Computed values

At the scalar-relativistic r2SCAN level, an isolated system of one neutral oxygen atom and one neutral technetium atom (lowest electronic state found, classical scattering, repulsive part of the potential, Tc projectile on a stationary O target, lab-frame energy) (remark: not checked against measurements) shows a cross-section for nuclear stopping at an energy of 712 eV of 421 eV Å², a cross-section for nuclear stopping at an energy of 2136 eV of 799 eV Å², a cross-section for nuclear stopping at an energy of 7120 eV of 1380 eV Å² and a cross-section for nuclear stopping at an energy of 21359 eV of 1870 eV Å².
At the scalar-relativistic r2SCAN level, an isolated system of one neutral iron atom and one neutral platinum atom (lowest electronic state found, classical scattering, repulsive part of the potential, Pt projectile on a stationary Fe target, lab-frame energy) (remark: not checked against measurements) shows a cross-section for nuclear stopping at an energy of 449 eV of 644 eV Å², a cross-section for nuclear stopping at an energy of 1348 eV of 1260 eV Å², a cross-section for nuclear stopping at an energy of 4493 eV of 2460 eV Å² and a cross-section for nuclear stopping at an energy of 13480 eV of 4130 eV Å².
According to scalar-relativistic r2SCAN, an isolated system of one neutral hydrogen atom and one neutral manganese atom (lowest electronic state found, classical scattering, repulsive part of the potential, Mn projectile on a stationary H target, lab-frame energy) (remark: not checked against measurements) has a cross-section for nuclear stopping at an energy of 5550 eV of 151 eV Å², a cross-section for nuclear stopping at an energy of 16651 eV of 208 eV Å², a cross-section for nuclear stopping at an energy of 55502 eV of 234 eV Å² and a cross-section for nuclear stopping at an energy of 166506 eV of 197 eV Å².
According to scalar-relativistic r2SCAN, an isolated system of one neutral phosphorus atom and one neutral iron atom (lowest electronic state found, classical scattering, repulsive part of the potential, Fe projectile on a stationary P target, lab-frame energy) (remark: not checked against measurements) has a cross-section for nuclear stopping at an energy of 280 eV of 371 eV Å², a cross-section for nuclear stopping at an energy of 841 eV of 680 eV Å², a cross-section for nuclear stopping at an energy of 2803 eV of 1120 eV Å² and a cross-section for nuclear stopping at an energy of 8409 eV of 1550 eV Å².
According to scalar-relativistic r2SCAN, an isolated pair of neutral Rb and In atoms (lowest electronic state found, classical scattering by the repulsive part of the potential, Rb striking In at rest, by laboratory energy) (remark: not checked against measurements) has a cross-section for nuclear stopping at an energy of 174 eV of 443 eV Å², a cross-section for nuclear stopping at an energy of 523 eV of 819 eV Å², a cross-section for nuclear stopping at an energy of 1744 eV of 1530 eV Å² and a cross-section for nuclear stopping at an energy of 5233 eV of 2400 eV Å².
At the scalar-relativistic r2SCAN level, an isolated system of one neutral aluminum atom and one neutral niobium atom (lowest electronic state found, classical scattering, repulsive part of the potential, Al projectile on a stationary Nb target, lab-frame energy) (remark: not checked against measurements) shows a cross-section for nuclear stopping at an energy of 129 eV of 170 eV Å², a cross-section for nuclear stopping at an energy of 387 eV of 294 eV Å², a cross-section for nuclear stopping at an energy of 1290 eV of 470 eV Å² and a cross-section for nuclear stopping at an energy of 3871 eV of 667 eV Å².
According to scalar-relativistic r2SCAN, an isolated pair of neutral Mn and Nb atoms (lowest electronic state found, classical scattering by the repulsive part of the potential, Nb striking Mn at rest, by laboratory energy) (remark: not checked against measurements) has a cross-section for nuclear stopping at an energy of 269 eV of 439 eV Å², a cross-section for nuclear stopping at an energy of 807 eV of 871 eV Å², a cross-section for nuclear stopping at an energy of 2691 eV of 1680 eV Å² and a cross-section for nuclear stopping at an energy of 8073 eV of 2620 eV Å².
According to scalar-relativistic r2SCAN, an isolated system of one neutral argon atom and one neutral hafnium atom (lowest electronic state found, classical scattering, repulsive part of the potential, Ar projectile on a stationary Hf target, lab-frame energy) (remark: not checked against measurements) has a cross-section for nuclear stopping at an energy of 122 eV of 158 eV Å², a cross-section for nuclear stopping at an energy of 367 eV of 285 eV Å², a cross-section for nuclear stopping at an energy of 1224 eV of 503 eV Å² and a cross-section for nuclear stopping at an energy of 3671 eV of 781 eV Å².
At the scalar-relativistic r2SCAN level, an isolated system of one neutral silver atom and one neutral lead atom (lowest electronic state found, classical scattering, repulsive part of the potential, Pb projectile on a stationary Ag target, lab-frame energy) (remark: not checked against measurements) shows a cross-section for nuclear stopping at an energy of 292 eV of 763 eV Å², a cross-section for nuclear stopping at an energy of 876 eV of 1510 eV Å², a cross-section for nuclear stopping at an energy of 2921 eV of 2900 eV Å² and a cross-section for nuclear stopping at an energy of 8763 eV of 4890 eV Å².
According to scalar-relativistic r2SCAN, an isolated system of one neutral cadmium atom and one neutral cesium atom (lowest electronic state found, classical scattering, repulsive part of the potential, Cd projectile on a stationary Cs target, lab-frame energy) (remark: not checked against measurements) has a cross-section for nuclear stopping at an energy of 185 eV of 523 eV Å², a cross-section for nuclear stopping at an energy of 554 eV of 1000 eV Å², a cross-section for nuclear stopping at an energy of 1846 eV of 1910 eV Å² and a cross-section for nuclear stopping at an energy of 5537 eV of 3070 eV Å².
At the scalar-relativistic r2SCAN level, an isolated system of one neutral arsenic atom and one neutral tin atom (lowest electronic state found, classical scattering, repulsive part of the potential, Sn projectile on a stationary As target, lab-frame energy) (remark: not checked against measurements) shows a cross-section for nuclear stopping at an energy of 258 eV of 568 eV Å², a cross-section for nuclear stopping at an energy of 775 eV of 1100 eV Å², a cross-section for nuclear stopping at an energy of 2584 eV of 2060 eV Å² and a cross-section for nuclear stopping at an energy of 7753 eV of 3220 eV Å².
At the scalar-relativistic r2SCAN level, an isolated system of one neutral scandium atom and one neutral cobalt atom (lowest electronic state found, classical scattering, repulsive part of the potential, Sc projectile on a stationary Co target, lab-frame energy) (remark: not checked against measurements) shows a cross-section for nuclear stopping at an energy of 176 eV of 247 eV Å², a cross-section for nuclear stopping at an energy of 529 eV of 464 eV Å², a cross-section for nuclear stopping at an energy of 1763 eV of 858 eV Å² and a cross-section for nuclear stopping at an energy of 5288 eV of 1290 eV Å².